Simulation summary

With HSEsol, we obtain for orthorhombic Sr₂PdN₂ (Cmc2₁, orthorhombic) a theoretical band gap E_g of 1.74 eV. Calculations on monoclinic K₃CaHP₂O₈ (C2/m, monoclinic) with DD-r²SCANH yield a theoretical band gap E_g of 9.41 eV. With HSE06+D3, we obtain for tetragonal AgBiOSe (P4/nmm, tetragonal) a theoretical smallest direct gap of 1.55 eV, a theoretical density of 9.51 g/cm3 and an energy relative to competing phases of -9 meV/atom. Calculations on tetragonal AlSbO₄ (P4̄2₁m, tetragonal) with r²SCAN yield a V/N of 10.2 Å³ per atom. Calculations on tetragonal Rb₂PdI₆ (I4/m, tetragonal) with HSEsol yield a total magnetic moment per atom of 0.00 μB per atom. With r²SCAN, we obtain for hexagonal Ti₂TaAlC₂ (P6₃/mmc, hexagonal) a formation enthalpy of -0.83 eV/atom. With HSE, we obtain for tetragonal Ba₂LaReO₆ (I4/m, tetragonal) a formation enthalpy of -2.64 eV/atom. Calculations on trigonal HfSiPS₂ (P3̄m1, trigonal) with HSE yield a theoretical band gap E_g of 0.73 eV. With r²SCAN+U+rVV10 fit to orders, mean field, we obtain for triclinic Mn₄F₁₁ (P1, triclinic) (transition: Curie) a mean-field estimate of the Curie point from J_ij fitted to spin-configuration energies of 488 K. Calculations on triclinic Na₃(HSO₄)(SO₄)·2H₂O (P1, triclinic) with r²SCAN yield a theoretical density of 2.30 g/cm3, an energy relative to competing phases of 20 meV/atom and a cohesive energy of 4.01 eV/atom. With r²SCAN, we obtain for tetragonal BaCaCuHgO₄ (P4mm, tetragonal) a maximum local moment m_max of 0.48 μB, a μ_0M_s of 0.00 T and an energetic preference for ferromagnetism over the lowest-lying alternative ordering of -57 meV per magnetic atom. Calculations on cubic Rh₃Tl (Pm3̄m, cubic) with r²SCAN yield a total magnetic moment per atom of 0.00 μB per atom. Calculations on trigonal Sn₃Ge₂As₂Te₅ (P3m1, trigonal) with rev-vdW-DF2 yield a total magnetic moment per atom of 0.00 μB per atom. With r²SCAN, we obtain for orthorhombic RbFeBrCl₂ (Ibam, orthorhombic) a total magnetic moment per atom of 0.00 μB per atom. With r²SCAN, we obtain for orthorhombic Eu₂InC (Cmcm, orthorhombic) a theoretical band gap E_g of 0.00 eV. With r²SCAN+rVV10, we obtain for monoclinic Rb₃(OH)₃·2H₂O (Pm, monoclinic) a formation enthalpy of -1.34 eV/atom.